Computed values

According to r2SCAN meta-GGA, W₅Nb₂ (#166) ((0001) biaxial strain, ε = +1%) has a lowest optical phonon at the zone centre (negative if imaginary) of 141.6 cm⁻¹.

According to PBEsol+DMFT, RuWVTa (#99) has a largest lasting moment of a d shell in the paramagnet of 0.129 μB, a largest instantaneous moment of a d shell of 1.812 μB and a mass enhancement of the quasiparticles of 1.120.

According to r2SCAN meta-GGA, ZnMgRb₂STe₂ (#8) has a hole mass (harmonic mean over directions) of 0.618 m_e.

At the r2SCAN meta-GGA level, Al₂Pt₂Ba (#139) shows a density of states within about 0.2 eV of the Fermi level of 0.418 states/eV per atom, a Drude plasma energy (mean over directions) of 5.079 eV, a Drude plasma energy (in the basal plane) of 5.777 eV, a Drude plasma energy (along c) of 3.260 eV, a resistivity times mean free path, ρλ (mean over directions) of 14.16 10⁻¹⁶ Ω m² and a resistivity times mean free path, ρλ (in the basal plane) of 11.02 10⁻¹⁶ Ω m².